First-principles data

Crystal  Space group  Case  Functional  Result
InCuBa3  C2/m, #12  -  r2SCAN  unit-cell parameter a 19.75 Å; cell parameter along the b axis 4.377 Å; cell length c 9.957 Å
CdNaK2F6  I4/m, #87  mercury substitutional on cadmium (HgCd), 1-in-4 replacement  r2SCAN  unit-cell parameter a 6.002 Å; cell length c 8.742 Å; ⟨d⟩ from the doped site to its 6 NNs 2.104 Å; change in cell volume per atom 0.731 %
GaPdU  P-62m, #189  zinc substitutional on palladium (ZnPd) (next to 6 Ga and 3 U), x_Zn = 11.1%  PBEsol  unit-cell parameter a 6.800 Å; cell length c 4.165 Å; ⟨d⟩ from the doped site to its 9 NNs 2.748 Å; change in cell volume per atom 0.436 %
Co3Fe4Mn  R-3m, #166  -  r2SCAN  unit-cell parameter a 8.037 Å; cell length c 4.947 Å